GGA-PBEsol gives the (10-10) surface of beta-Ge3N4 (space group P63/m) (13.9 Å film) a surface energy σ of 1.67 J/m². HSEsol gives Cu2Ti(010) (space group Cmcm, No. 63) (11.3 Å thick) a computed band gap of 0.00 eV. LDA gives Ir_Fe in naquite (FeSi) (1 in every 16 substituted) (remark: doubtful: the moment doesn't fit the electron count, so bands are partly filled on this k-mesh) a computed electronic gap between occupied and empty levels of 0.000 eV. r²SCAN predicts that Nb4B7C (space group P-6m2) has a computed band gap of 0.00 eV. LDA predicts that LaNi4Si (space group Cmmm) has a DOS within ~0.4 eV of E_F of 0.614 states/eV per atom. PBEsol+D3 gives the (311) surface of purple plague (AuAl2) (space group Fm-3m) (12.7 Å film) a work function of 4.56 eV. GGA-PBEsol gives neutral Zn_Hf in ordered Hf0.5Ti0.5IrCoZn (space group P-4m2, No. 115) (32 atoms per supercell, pure elements as reference) an energy of formation of 1.78 eV. GGA-PBEsol gives AlCo2Ti2 (space group P4/mbm, No. 127) a formation energy of -0.45 eV atom⁻¹. r²SCAN predicts that Pd_Cu in chalcopyrite CuBSe2 (space group I-42d, No. 122) (with 25% palladium) has an a of 5.388 Å, a unit-cell parameter c of 9.474 Å, an average distance from the impurity site to the 4 nearest atoms of 2.459 Å and a relative change in volume per atom of 1.748 %. BEEF-vdW gives Sc substituting for Y in beta-Y2Si2O7 (space group C2/m) (1 in 6) a substitution energy E_sub of 0.51 eV. r²SCAN+D3(BJ) predicts that ZnLi2Si(0001) (space group P63/mmc, No. 194) (8.1 Å thick) has a DOS within ~0.2 eV of E_F of 0.097 states/eV per atom. r²SCAN gives Sr2Si2S3O3 (space group Fmmm, No. 69) a DOS within ~0.4 eV of E_F of 0.163 states/eV per atom.